First-principles data

PBEsol+DMFT gives MnSrSb2 (P4/nmm) (+0.75% equibiaxial strain in (001)) a largest lasting moment of a d shell in the paramagnet of 4.690 μB and a largest instantaneous moment of a d shell of 4.726 μB.

PBEsol+DMFT gives orthorhombic CoMnSi (Pnma) (uniaxial strain ε = +2% along [010]) a largest lasting moment of a d shell in the paramagnet of 2.994 μB and a largest instantaneous moment of a d shell of 3.270 μB.

PBEsol+DMFT gives NiGe3S2Te2 (R-3m) (using the SnGe3S2Te2 cell parameters) a largest lasting moment of a d shell in the paramagnet of 0.741 μB, a largest instantaneous moment of a d shell of 1.043 μB and a mass enhancement of the quasiparticles of 1.865.

PBEsol+DMFT gives HfTiPd6 (P4/mmm) a largest lasting moment of a d shell in the paramagnet of 0.329 μB, a largest instantaneous moment of a d shell of 1.614 μB and a mass enhancement of the quasiparticles of 1.273.

PBEsol+DMFT gives Mg2MoN3 (C2/c) a largest lasting moment of a d shell in the paramagnet of 0.055 μB, a largest instantaneous moment of a d shell of 1.672 μB and a mass enhancement of the quasiparticles of 1.110.

PBEsol+DMFT gives Sc3VHf3N8 (R-3m) a largest lasting moment of a d shell in the paramagnet of 0.534 μB, a largest instantaneous moment of a d shell of 1.673 μB and a mass enhancement of the quasiparticles of 1.390.

PBEsol+DMFT predicts that MnMoAs (P4/nmm) (uniaxial strain ε = +3% along [100]) has a largest lasting moment of a d shell in the paramagnet of 3.046 μB and a largest instantaneous moment of a d shell of 3.320 μB.

PBEsol+DMFT gives CrHfZr4N6 (C2/m) a largest lasting moment of a d shell in the paramagnet of 1.473 μB, a largest instantaneous moment of a d shell of 2.306 μB and a mass enhancement of the quasiparticles of 2.470.

PBEsol+DMFT gives K2MnBr4 (I4/mmm) (on the lattice of Rb2MnBr4) a largest lasting moment of a d shell in the paramagnet of 4.865 μB and a largest instantaneous moment of a d shell of 4.878 μB.

PBEsol+DMFT gives NbTiC (P-3m1) (ordered, space group P-3m1, 25% unlike pairs) a largest lasting moment of a d shell in the paramagnet of 0.109 μB, a largest instantaneous moment of a d shell of 1.696 μB and a mass enhancement of the quasiparticles of 1.103.

PBEsol+DMFT predicts that CoMn2Ge (P4/mmm) has a largest lasting moment of a d shell in the paramagnet of 2.377 μB and a largest instantaneous moment of a d shell of 2.865 μB.

PBEsol+DMFT gives TiTa3B4 (Pmm2) (-2.4% uniaxial strain along [001]) a largest lasting moment of a d shell in the paramagnet of 0.058 μB, a largest instantaneous moment of a d shell of 1.559 μB and a mass enhancement of the quasiparticles of 1.028.

PBEsol+DMFT predicts that Fe6C3N2 (R-3m) (6 GPa) has a largest lasting moment of a d shell in the paramagnet of 0.510 μB, a largest instantaneous moment of a d shell of 1.910 μB and a mass enhancement of the quasiparticles of 1.569.

PBEsol+DMFT predicts that Fe3Sn (P63/mmc) has a largest lasting moment of a d shell in the paramagnet of 1.648 μB, a largest instantaneous moment of a d shell of 2.250 μB and a mass enhancement of the quasiparticles of 4.332.

PBEsol+DMFT predicts that TaNi7 (Fm-3m) has a largest lasting moment of a d shell in the paramagnet of 0.359 μB, a largest instantaneous moment of a d shell of 1.056 μB and a mass enhancement of the quasiparticles of 1.751.

PBEsol+DMFT gives MnCrSc2CSi2 (Cm) (ordered, space group Cm, 100% unlike pairs) a largest lasting moment of a d shell in the paramagnet of 0.690 μB, a largest instantaneous moment of a d shell of 2.079 μB and a mass enhancement of the quasiparticles of 1.518.

PBEsol+DMFT predicts that Fe3CrNb2 (P63/mmc) (uniaxial strain ε = +1.2% along [0001]) has a largest lasting moment of a d shell in the paramagnet of 0.506 μB, a largest instantaneous moment of a d shell of 2.027 μB and a mass enhancement of the quasiparticles of 1.495.

PBEsol+DMFT gives PtMnSi2 (P21) a largest lasting moment of a d shell in the paramagnet of 0.934 μB, a largest instantaneous moment of a d shell of 2.035 μB and a mass enhancement of the quasiparticles of 2.119.

PBEsol+DMFT gives Sr3Ru2O7 (I4/mmm) (+5.4% shear strain between [110] and [001]) a largest lasting moment of a d shell in the paramagnet of 1.210 μB, a largest instantaneous moment of a d shell of 1.839 μB and a mass enhancement of the quasiparticles of 2.636.

PBEsol+DMFT predicts that InRuMn2 (F-43m) has a largest lasting moment of a d shell in the paramagnet of 3.475 μB and a largest instantaneous moment of a d shell of 3.662 μB.

PBEsol+DMFT predicts that Pd2NiCo (P-6m2) has a largest lasting moment of a d shell in the paramagnet of 1.703 μB, a largest instantaneous moment of a d shell of 1.931 μB and a mass enhancement of the quasiparticles of 3.875.

PBEsol+DMFT predicts that D019 GaFe3 (P63/mmc) has a largest lasting moment of a d shell in the paramagnet of 1.477 μB, a largest instantaneous moment of a d shell of 2.189 μB and a mass enhancement of the quasiparticles of 3.773.

PBEsol+DMFT gives Mn2CoPt2Pd3 (Amm2) a largest lasting moment of a d shell in the paramagnet of 3.997 μB and a largest instantaneous moment of a d shell of 4.092 μB.

PBEsol+DMFT gives CoCa2I6 (P-31m) (1 GPa) a largest lasting moment of a d shell in the paramagnet of 2.972 μB and a largest instantaneous moment of a d shell of 2.979 μB.